{"formula": "Au", "sg": "Fm-3m", "case": "free-standing 0.71 nm thick (111) film, 3 atomic layers, with 6.8 F atoms/nm² adsorbed in an ordered layer on the top face, 300 K, current along [10-1]", "xc": "RPBE on rescaled r²SCAN geometries", "remark": "not checked against measurements", "ballistic conductance per unit width G/W [G₀/nm]": 5.46, "G_ballistic/A [×10¹⁵ S/m²]": 0.582, "Sharvin conductance per unit area relative to the bulk value": 0.667, "electrical conductivity normalized to the bulk value for the same constant relaxation time": 0.476, "ballistic conductance normalised by that of the bare film for the same transport direction": 0.625}